| Formula | Space group | Case | Functional | Result |
|---|---|---|---|---|
| HfZr2TiO8 | No. 42 | point defect N_O (4-fold site), 1 in 16 | r²SCAN | lattice constant a 6.924 Å; lattice constant b 7.425 Å; lattice constant c 10.34 Å; mean distance from the doped site to its nearest neighbour 1.927 Å; change in volume per atom 0.766 % |
| iron platinum (FePt) | - | slab cut parallel to the (110) plane, about 8 Å thick | GGA-PBEsol | lattice constant a 3.717 Å; lattice constant b 3.798 Å; mean distance to the nearest neighbour 2.609 Å; height between the outermost atoms 5.635 Å |
| TiSnSe4 | P-3m1 | - | PBE+D3(BJ) | lattice constant a 3.683 Å; lattice constant c 11.84 Å |
| Rb4TiSe4 | No. 215 | - | GGA-PBEsol | lattice constant a 6.823 Å |